First-principles data

With RPBE, we obtain for face-centered cubic platinum an electronic DOS in a window of about ±0.4 eV centered on the Fermi energy of 1.468 states/eV per atom.
With DFT-PBE, we obtain for Al₅AsP₂Sb₂ (P1, no. 1) an orientationally averaged effective hole mass (harmonic average) of 0.290 m_e and a ΔH_mix relative to Al₅As₃Sb₂ (C2) and Al₅P₃Sb₂ (C2) of 0.798 meV/atom.
Calculations on a (010)-oriented Cd₃ZnO₄ surface (C2/m, no. 12) (slab thickness = 6.6 Å) with DFT-PBE yield a mean distance to the closest neighbouring atom of 2.105 Å, a geometric slab thickness excluding atomic radii of 5.240 Å and a shortest interatomic contact of 1.947 Å.
With DFT (r2SCAN), we obtain for GaAl (R3̄m, no. 166) (remark: doubtful) an electronic DOS in a window of about ±0.4 eV centered on the Fermi energy of 0.353 states/eV per atom.
Calculations on manganese-site zinc in Sc₂MnSe₄ (I4₁/amd, no. 141) (1/4 substitution) with DFT (LDA) yield a theoretical maximum gap around the Fermi energy of 0.254 eV and a theoretical highest occupied to lowest unoccupied eigenvalue gap of 0.254 eV.
Calculations on nickel-site platinum in C15 LaNi₂ (1/16 substitution) with DFT-PBE yield an energy of substitution of -1.31 eV.
Calculations on a neutral native gallium interstitial in InGaNAs (P3m1, no. 156) (calculated in a cell of 36 atoms) with DFT-PBEsol yield an electronic DOS in a window of about ±0.4 eV centered on the Fermi energy of 0.078 states/eV per atom.
Calculations on a (010)-oriented TiGeO₄ surface (Cmmm, no. 65) (slab thickness = 16.3 Å) with revPBE yield an electron affinity (EA) of 6.38 eV.
With DFT-PBE, we obtain for SnSiO₄ (Cmmm, no. 65) (remark: doubtful: it includes the strain energy of another functional's geometry) a ΔE_f of -1.87 eV atom⁻¹.
Calculations on a neutral sulfur vacancy defect (site 2 of 3) in a sheet of As₄S₃Se₃ (calculated in a cell of 30 atoms) with hybrid DFT (HSE06) yield a theoretical maximum gap around the Fermi energy of 1.370 eV and a theoretical highest occupied to lowest unoccupied eigenvalue gap of 1.370 eV.
Calculations on the (10-10) surface of ScNbC2 (R-3m) (3.7 Å film) with AM05 (remark: doubtful: it includes the strain energy of another functional's geometry) yield a surface energy per unit area of 2.92 J/m².
With DFT (r2SCAN), we obtain for BaThTe₄ (C2/m, no. 12) a volume of 36.2 Å^3/atom.